First-principles data

| Crystal | Method | Remark | Result |
|---|---|---|---|
| 1L ZrS$_{3}$ on an Ir(100) electrode | r2SCAN+rVV10 with HSE06 band edges | the sheet didn't stay whole; this method failed a lab check: a barrier's change between two contacts, against spectra | electron Schottky barrier 0.306 eV; hole Schottky barrier 1.718 eV |
| cubic ZnTe(110) on top of tetragonal AgInSe$_{2}$(110) | r2SCAN+rVV10 | - | interfacial work of separation 0.89 J/m^2; minimum atom–atom separation across the interface 2.41 Å; dipole at the interface -0.19 eV |
| PdH contact on 3C-SiC(110) | r2SCAN with HSE06 band edges | this method failed its lab check | electron Schottky barrier 0.47 eV; hole Schottky barrier 1.75 eV |
| F-43m ZnTe(110) on P-4m2 CdZnTe2(100) [zincblende (110)], fit 2 | r2SCAN+rVV10 | not checked against measurements | ΔE$_{v}$ (film relative to the substrate) -0.02 eV; ΔE$_{c}$ (film relative to the substrate) 0.44 eV |
| junction between KNbO$_{3}$ and SrZrO$_{3}$ on PrScO$_{3}$(001) | a dielectric-dependent hybrid with spin–orbit coupling | this method failed a lab check: barrier for electrons | ΔE$_{c}$ (second layer relative to the first layer) 2.482 eV |
| Zr5Pb3 on AlN(0001) | r2SCAN with HSE06 band edges | this method failed its lab check | electron Schottky barrier 1.94 eV; hole Schottky barrier 3.67 eV |
| rhombohedral MoS$_{2}$(0001) on top of cubic CdSe(111)A | r2SCAN+rVV10 | - | interfacial work of separation 0.33 J/m^2; closest atomic contact across the interface 3.19 Å; interfacial dipole energy -0.10 eV |
| 3C-Ag(110) on top of tetragonal AlGaAs$_{2}$(100) [zincblende (110)] | r2SCAN+rVV10 | this method failed a lab check: work of separation | interfacial work of separation 1.26 J/m^2 |
| trigonal CaO$_{2}$H$_{2}$(0001)/cubic K$_{2}$PdCl$_{6}$(111) junction | r2SCAN+rVV10 with HSE06 band edges | - | ΔE$_{v}$ (film relative to the substrate) 0.80 eV; ΔE$_{c}$ (film relative to the substrate) 4.81 eV |
| 1L MoSSe (Se side down) on an Al(110) electrode | r2SCAN+rVV10 with HSE06 band edges | this method failed a lab check: a barrier's change between two contacts, against spectra | electron Schottky barrier 0.562 eV; hole Schottky barrier 1.386 eV |
| R-3m RbTmO2(10-14) on I41/a CaMoO4(112) | r2SCAN+rVV10 with HSE06 band edges | 4f levels left out | ΔE$_{v}$ (film relative to the substrate) 1.43 eV; ΔE$_{c}$ (film relative to the substrate) 1.73 eV |
| amorphous Ta0.7La0.3O2.2 on GaN | r2SCAN with hybrid band edges | a learned potential made the glass; this method failed a lab check: barrier for electrons | conduction band discontinuity (insulator minus the semiconductor) 1.595 eV |